Formula  Space group  System  Method  Remark  Lattice thermal conductivity κ_L at 200 K [W/(m·K)]  Lattice thermal conductivity κ_L at 400 K [W/(m·K)]  Lattice thermal conductivity κ_L at 600 K [W/(m·K)]
3C-silicon carbide  F4̄3m  Mn dopant on a Si site, charge state +1, 2 unpaired electrons, free-carrier scattering neglected, defect concentration 1 × 10²⁰ cm⁻³  HSE06 (partly with r²SCAN force constants) + T-matrix and Boltzmann transport  the same calculation in r2SCAN missed its lab check on dopants that give free carriers; the defect's scattering is probably a little low; leaves out scattering by the defect's spin or reorientation; may not be converged in the phonon mesh; from a small supercell, whose images affect the defect strongly  431  214  149
AlN (aluminum nitride)  -  Na interstitial, defect charge +1, conc. 1E20 cm-3, w/o free-carrier scattering, directional avg.  HSE06 (partly with r²SCAN force constants) + T-matrix and Boltzmann transport  the same calculation in r2SCAN missed its lab check on dopants that give free carriers; the defect's scattering is probably a little low  362  153  100
C  Fd-3m  O on C's site, charge +1, 1 unpaired electron, no free-carrier scattering, 1e20 defects/cm³  HSE06 (partly with r²SCAN force constants) + T-matrix and Boltzmann transport  the same calculation in r2SCAN missed its lab check on dopants that give free carriers; leaves out scattering by the defect's spin or reorientation; from a small supercell, whose images affect the defect strongly  2160  725  550
InP (indium phosphide)  -  W dopant on an In site, charge state +1, 2 unpaired electrons, free-carrier scattering neglected, defect concentration 1 × 10²⁰ cm⁻³  r²SCAN + T-matrix and Boltzmann transport  this method missed its lab check on dopants that give free carriers; the defect's scattering is probably a little low; leaves out scattering by the defect's spin or reorientation  49.2  27.0  17.8